rev-vdW-DF2//r2SCAN+rVV10 gives the BCl₃ adsorption complex on an amorphous SiO₂ surface carrying Si-CH₃ groups (4.1 groups/nm²) (molecularly adsorbed at 0.69 per nm²) (remark: not checked against measurements; one small patch, and a learned potential made the glass; at best metastable, as a reacted form is lower in r2SCAN+rVV10) an Ead (negative values indicate attraction to the surface) of -0.40 eV.

rev-vdW-DF2//r2SCAN+rVV10 predicts that BH₃ adsorption on Si(100)-2×1 with a single Cl on each atom of every dimer (molecularly adsorbed at 0.85 per nm²) (remark: not checked against measurements; counts from the monomer, though the vapour can be largely dimers; at best metastable, as a reacted form is lower in r2SCAN+rVV10) has an Ead (negative values indicate attraction to the surface) of -0.32 eV.

RPBE-D3//r2SCAN+rVV10 gives AlEt3 adsorbed on fluorinated monoclinic HfO2(-111), with 18.3 F per nm² (molecularly adsorbed at 0.76 per nm²) (remark: not checked against measurements; partly dissociated, with a bond stretched by over 18%; counts from the monomer, though the vapour can be largely dimers; the surface is metastable, as it has a lower form; a bond of the surface opens) an Ead (negative values indicate attraction to the surface) of -0.59 eV.

HSE06-D3//r2SCAN+rVV10 predicts that SbMe3 adsorbed on hydroxylated α-Al2O3(0001), with 15.3 bridging OH per nm² (molecularly adsorbed at 0.73 per nm²) (remark: not checked against measurements) has an Ead (negative values indicate attraction to the surface) of -0.73 eV.